Computed values

Int2 (Al(OH)$_2$(H$_2$O)-AsH$_2$ + HF, Al–As cleavage, AlAs cluster model, aq.) (3 further explicit waters, etchant at 1 mol/L, a path on which the metal first binds the new group; at this point: with the bond whole and a new group other than water on the metal) was studied in ωB97M-V/SMD//B3LYP-D4, where its WBI of the Al–As bond to the leaving group equals 0.47, its intrinsic atomic orbital (IAO) charge on the Al center equals 1.42 e, its IAO partial charge of the leaving arsenic atom equals 0.28 e and its WBI(Al–F, new bond) equals 0.48.

Within ωB97M-V/SMD//B3LYP-D4, the first transition state in the aqueous cleavage of the Al-As bond of Al(OH)2(H2O)-AsH2 (a cluster model of AlAs) by H3PO4 (3 further explicit waters, etchant at 1 mol/L, a path on which the metal first binds the new group; at this point: Al-O forms) is found to have a WBI of the Al–As bond to the leaving group of 0.88, an intrinsic atomic orbital (IAO) charge on the Al center of 1.29 e, an IAO partial charge of the leaving arsenic atom of -0.27 e and a Wiberg index of the developing Al···O bond of 0.13.